PET-OMat-S (machine-learned potential) run on BeMgGe2As4 in I-42m finished: volume = 23 Å³ per atom
optB88-vdW run on SrYPb₄ in I4̄m2 (remark: doubtful: it relaxed to a cell whose proportions differ from the given one's by over 8%) finished: energy of formation = -0.2 eV per atom
r²SCAN run on Hf2ZrVN4 in Pmmm finished: volume = 11 Å³ per atom
r2SCAN+rVV10 run on GeSb₂S₂Te₂ in R3m finished: density = 5.562 g/cm³, mean distance to the nearest neighbour = 2.809 Å, lattice constant a = 4.048 Å, lattice constant c = 40.10 Å, mean distance from the Sb site to its 6 nearest neighbours = 2.863 Å